{"formula": "LaCuNiP2", "sg": "I-4m2, tetragonal", "xc": "HSE06", "remark": "doubtful: it relaxed to a cell whose proportions differ from the given one's by over 8%", "lowest ω_opt(Γ) (< 0 if imaginary) [cm⁻¹]": -26.50}
{"formula": "Hg2ZnSeTe2", "sg": "Imm2, orthorhombic", "case": "under uniaxial strain of -2.4% in the [100] direction", "xc": "PET-OMAD-S (machine-learned potential)", "lowest ω_opt(Γ) (< 0 if imaginary) [cm⁻¹]": 14.15}
{"formula": "BiHBr2", "sg": "P63/mmc", "xc": "r2SCAN+D3(BJ)", "lowest ω_opt(Γ) (< 0 if imaginary) [cm⁻¹]": -94.39}
{"formula": "Si2CSn", "sg": "Fmm2, orthorhombic", "case": "biaxial ε_∥ = +1.5%, (010) plane", "xc": "PBEsol", "lowest ω_opt(Γ) (< 0 if imaginary) [cm⁻¹]": 132.7}
{"formula": "BeLi2SiTe4", "sg": "I-4, tetragonal", "xc": "r2SCAN", "lowest ω_opt(Γ) (< 0 if imaginary) [cm⁻¹]": 55.30, "directionally averaged lattice thermal conductivity κ_L at room temperature [W m⁻¹ K⁻¹]": 6.616, "phonon thermal conductivity perpendicular to the c-axis at room temperature [W m⁻¹ K⁻¹]": 6.080, "c-axis component of the lattice thermal conductivity tensor at room temperature [W m⁻¹ K⁻¹]": 7.689, "direction-averaged lattice contribution to the thermal conductivity at room temperature with every element isotopically pure [W m⁻¹ K⁻¹]": 6.856}
{"formula": "Na2TaBiO6", "sg": "R3", "case": "at 8 GPa", "xc": "PBEsol", "remark": "doubtful: the cell may not be fully relaxed", "lowest ω_opt(Γ) (< 0 if imaginary) [cm⁻¹]": 47.69}
{"formula": "β-gallium(II) selenide", "sg": "P6_3/mmc, hexagonal", "case": "+2% biaxial strain parallel to (10-10), zero out-of-plane strain", "xc": "rVV10", "lowest ω_opt(Γ) (< 0 if imaginary) [cm⁻¹]": 13.15}
{"formula": "Ga3AlNP3", "sg": "Pmm2, orthorhombic", "xc": "PET-MAD-S 1.6 (machine-learned potential)", "lowest ω_opt(Γ) (< 0 if imaginary) [cm⁻¹]": 92.73}